Compound & System & Functional & Remark & Log10 of the equilibrium fractional coverage by the intact molecule, ignoring reactions (250 °C) \\
\hline
a-SiO$_{2}$ slab with 4.1 surface OH per nm² & tetrakis(dimethylamido)hafnium adsorbed on a full inhibitor layer of butyl(dimethylamino)dimethylsilane (bound by SiMe2(nBu)(NMe2) + H* → SiC6H15* + C2H7N; 2.1 per nm²), 1.45 nm² cell, gas at 10 Pa & transition-state theory on ωB97M-V//r2SCAN+rVV10 & not checked against measurements; one patch of a glass that a learned potential made; the slab has a lower form; with estimated vibrations & -7.2 \\
amorphous Si3N4 with 4.3 NH2 and 4.3 NH per nm² & hexamethyldisilazane adsorbed, 1.16 nm² cell, gas at 10 Pa & transition-state theory on r2SCAN+rVV10 & not checked against measurements; one patch of a glass that a learned potential made; the slab has a lower form & -7.1 \\
W(110) (clean surface) & dicarbonyl(methylcyclopentadienyl)(nitrosyl)molybdenum adsorbed on a full inhibitor layer of acetylacetone (enol) (bound by Hacac → C5H7O2* + ½ H2; 2.7 per nm²), 1.48 nm² cell, gas at 10 Pa & transition-state theory on rev-vdW-DF2//r2SCAN+rVV10 & not checked against measurements; with estimated vibrations & -10.0 \\